Calculated properties

compound  symmetry  system  functional  result
4H-carborundum  -  carbon-site nitrogen neighboring a vacant silicon site, 4H polytype, charge -2, spin 1/2, on the hexagonal site of C and the quasi-cubic site of Si, about C1 symmetry, nucleus: C with 4 Si at 1.87 to 1.90 Å, 2.91 Å from the atom with the most spin  DD-PBE0 on HSE06 geometries  ¹³C isotropic hyperfine parameter a_iso 15.8 MHz; dipolar part of the ¹³C hyperfine interaction, (A∥ − A_iso)/2 4.22 MHz; site spin magnetisation (Voronoi-cell integration) 0.038 electrons
carbon  No. 227  substitutional titanium dopant, charge -1, spin 1/2, about D2d symmetry, nucleus: C with 4 C at 1.49 to 1.56 Å, 2.57 Å from the atom with the most spin, mean of 8 alike  HSE06 hybrid DFT  ¹³C isotropic hyperfine parameter a_iso 35.1 MHz; dipolar part of the ¹³C hyperfine interaction, (A∥ − A_iso)/2 1.42 MHz; site spin magnetisation (Voronoi-cell integration) 0.013 electrons; PAW-sphere s spin population of the atom 0.005 electrons; l = 1 component of the spin population in the atom's PAW sphere 0.005 electrons